DFT results

According to DFT (r2SCAN), the (001) surface of HfZr2O6 (P42/nmc) has a surface energy γ of 1.35 J/m2.
At the DFT (r2SCAN) level, orthorhombic HfGe2 (#38) shows a ρ of 9.98 g cm⁻³, a decomposition energy (negative if stable) of 61 meV/atom, an E_coh of 5.13 eV atom⁻¹ and a DOS at the Fermi level of 0.29 per eV per atom.
At the DFT (r2SCAN) level, monoclinic (NH4)2CsAgZn4F12 (#6) shows a stabilisation energy of the self-trapped hole relative to the delocalised hole of 1.98 eV and an energy of the self-trapped hole level above the valence band maximum of 4.17 eV.
At the r²SCAN+rVV10 level, tetragonal YScSb (#129) shows a bulk modulus B of 76 GPa.
According to DFT (r2SCAN), MoSn16Ge8Si7 (P-4) has a volume per atom of 28.3 Å³/atom.
According to G0W0 from r²SCAN (with r²SCAN's spin-orbit coupling added), orthorhombic As2S5 (#43) has a calculated min. direct gap (G0W0, incl. SOC) of 3.58 eV and a calculated minimum direct gap minus fundamental gap from G0W0 with spin-orbit coupling of 0.12 eV.
According to DFT (r2SCAN), the tetragonal AlSF (101) surface (#131) has a surface energy γ of 0.78 J/m2.
At the DFT (r2SCAN) level, hexagonal Al4As6O21 (#190) shows a magnetization M of 0.00 μ_B/atom.